ScBC₂ in Amm2, no. 38 by a learned potential → energy difference E_alt − E_crystal for the most stable alternative structure found by a search (both relaxed solely with a machine-learning potential) -368 meV atom⁻¹
TiAl₂BaO₆ in P1, no. 1 by a learned potential → energy difference E_alt − E_crystal for the most stable alternative structure found by a search (both relaxed solely with a machine-learning potential) -68 meV atom⁻¹
Sr3Mn2O8 in R-3m by a learned potential → energy difference E_alt − E_crystal for the most stable alternative structure found by a search (both relaxed solely with a machine-learning potential) 68 meV atom⁻¹
Mg₂YF₇ in P-31m, no. 162 by a learned potential → energy difference E_alt − E_crystal for the most stable alternative structure found by a search (both relaxed solely with a machine-learning potential) -119 meV atom⁻¹